rev-vdW-DF2 gives the reaction CH3CH* → CH3* + CH* on Mo(111) (remark: not checked against measurements) an energy change of the surface reaction, each species adsorbed on its own of -0.57 eV.

optB88-vdW//r2SCAN+rVV10 gives the reaction Ru(tmm)(CO)3 → Ru(tmm)(CO)2* + CO (Ru(tmm)(CO)3 = tricarbonyl(trimethylenemethane)ruthenium) at a full inhibitor layer of butanoic acid (bound by nPrCOOH + OH* → C4H7O2* + H2O; 0.7 per nm²) on methylated a-SiO2 (SiOCH model) with 2.8 Si-CH3 and 1.4 OH per nm² (1.45 nm² supercell) (remark: not checked against measurements; one patch of a glass that a learned potential made; the slab may have a lower form) a ΔE, separated reactants → adsorbed products of 0.60 eV and a reaction energy between isolated reactants and isolated products of 0.86 eV.

rev-vdW-DF2//r2SCAN+rVV10 gives the reaction N-H* + PCl3 → N-PCl2* + HCl on amorphous Si3N4 with 4.3×10¹⁴ cm⁻² NH2 and 4.3×10¹⁴ cm⁻² NH (1.16 nm² supercell) (remark: not checked against measurements; its edge-sharing tetrahedra may be unusually reactive; one patch of a glass that a learned potential made; the slab has a lower form) a reaction energy between isolated reactants and isolated products of -0.65 eV.

rev-vdW-DF2 gives the reaction CH3C(CH)CHC(CH3)CH2O* → CH3C(C)CHC(CH3)CH2O* + H* on Ru(10-11) (remark: not checked against measurements) an energy change of the surface reaction, each species adsorbed on its own of -0.50 eV.

optB88-vdW//r2SCAN+rVV10 predicts that the reaction Mo(MeCp)(CO)2(NO) → O* + C8H7MoNO2* (Mo(MeCp)(CO)2(NO) = dicarbonyl(methylcyclopentadienyl)(nitrosyl)molybdenum) on bare TiN(100) (1.16 nm² cell) (remark: not checked against measurements) has a reaction energy to the adsorbed products relative to the separated reactants (annealed surface) of -3.98 eV.

r2SCAN+rVV10 gives the reaction [S]* + TaCl5 → Cl* + [S]TaCl4* at a full inhibitor layer of butanethiol (bound by BuSH → C4H9* + S* + ½ H2; 2.7 per nm²) on bare W(110) (1.48 nm² cell) (remark: not checked against measurements; the separated products may be too high) a reaction energy between isolated reactants and isolated products of 3.40 eV.

rev-vdW-DF2 gives the reaction AlH3I* + Cu* → AlH2I* + CuH* on Cu(111) (remark: this method puts whole depositions too far uphill; a bond is so stretched that an adsorbate may be little more than its pieces) an energy change of the surface reaction, each species adsorbed on its own of 0.01 eV.

r2SCAN+rVV10//rev-vdW-DF2 predicts that the reaction cyclo[C(CH2)CHCHCHCH]* → cyclo[C(CH2)CCHCHCH]* + H* on Si-terminated PtSi(011) (axes b < a < c) (remark: not checked against measurements) has an energy change of the surface reaction, each species adsorbed on its own of 0.41 eV.

rev-vdW-DF2 gives the reaction BH3* + Cl* → BH2* + HCl* on Rh(111) precovered with 4.0 Cl per nm² (1.01 nm² cell) (remark: not checked against measurements; an adsorbed state may be short-lived) an energy change of the surface reaction, each species adsorbed on its own of 0.99 eV.

optB88-vdW//r2SCAN+rVV10 gives the reaction Si-H* + SiMe3(NMe2) → Si-SiMe3* + HNMe2 (SiMe3(NMe2) = (dimethylamino)trimethylsilane) on Si0.5Ge0.5(100)-2×1 surface with one hydrogen atom bonded to each end of every dimer (1.22 nm² supercell) (remark: not checked against measurements; one random arrangement of the alloy) a ΔE, separated reactants → adsorbed products of -0.39 eV, a reaction energy between isolated reactants and isolated products of 0.00 eV and a ΔE_des (gaseous product) of 0.39 eV.

optB88-vdW//rev-vdW-DF2 predicts that the reaction SiBr2Cl* → SiBrCl* + Br* on Si-terminated C54-TiSi2(111) (remark: not checked against measurements) has an energy change of the surface reaction, each species adsorbed on its own of 0.00 eV.